{"compound": "amorphous Ga-Zn mixed oxide with a molar Ga-to-Zn ratio of 1:1", "system": "Ga atom (bonded to 4 O; 2.42 Å from the defect) at an O vacancy (charge +2; the missing O was bonded to 2 Ga and 1 Zn; nearest metals Zn at 1.8 Å, Ga at 2.0 Å, Ga at 2.4 Å, Ga at 3.0 Å and Zn at 3.2 Å)", "method": "DFT (r2SCAN)", "remark": "not checked against measurements; a learned potential made the glass; without the cell's charged background, about 0.2 eV higher per unit of positive charge; with the core hole its sign may differ", "initial-state ΔBE(Ga 1s) vs. the Ga mean in the defect-free film [eV]": 0.44, "Ga 1s binding energy shift in the initial-state approximation, relative to the same atom without the defect [eV]": 0.52}
{"compound": "amorphous Ga-Zn oxide (Ga:Zn = 5:1)", "system": "Ga atom (bonded to 4 O; 2.83 Å from the defect) at an O vacancy holding one H (charge +1; as H on metal; the missing O was bonded to 2 Ga and 1 Zn; nearest metals Ga at 1.6 Å, Zn at 2.3 Å, Ga at 2.8 Å, Ga at 2.8 Å and Ga at 3.2 Å)", "method": "DFT (r2SCAN)", "remark": "not checked against measurements; a learned potential made the glass; without the cell's charged background, about 0.2 eV higher per unit of positive charge; with the core hole its sign may differ", "initial-state ΔBE(Ga 1s) vs. the Ga mean in the defect-free film [eV]": 0.35, "Ga 1s binding energy shift in the initial-state approximation, relative to the same atom without the defect [eV]": 0.09}
{"compound": "In-Ga-Zn oxide (amorphous, 3:2:1 metal atomic ratio)", "system": "Ga atom (bonded to 4 O; 3.00 Å from the defect) at interstitial H (charge -1; as H on metal; nearest metals Zn at 1.8 Å, In at 1.9 Å, Ga at 2.6 Å, Ga at 3.0 Å and In at 3.0 Å)", "method": "DFT (r2SCAN)", "remark": "not checked against measurements; a learned potential made the glass; usually not the lowest form at this charge; without the cell's charged background, about 0.2 eV higher per unit of positive charge; with the core hole its sign may differ", "initial-state ΔBE(Ga 1s) vs. the Ga mean in the defect-free film [eV]": -0.38, "Ga 1s binding energy shift in the initial-state approximation, relative to the same atom without the defect [eV]": 0.08}
{"compound": "In-Ga-Zn oxide (amorphous, 4:1:1 metal atomic ratio)", "system": "Ga atom (bonded to 4 O; 2.97 Å from the defect) at interstitial H (charge -1; as H on metal; nearest metals In at 1.8 Å, Zn at 2.0 Å, In at 2.6 Å, Ga at 3.0 Å and Ga at 3.2 Å)", "method": "DFT (r2SCAN)", "remark": "not checked against measurements; a learned potential made the glass; usually not the lowest form at this charge; without the cell's charged background, about 0.2 eV higher per unit of positive charge; with the core hole its sign may differ", "initial-state ΔBE(Ga 1s) vs. the Ga mean in the defect-free film [eV]": 0.03, "Ga 1s binding energy shift in the initial-state approximation, relative to the same atom without the defect [eV]": 0.04}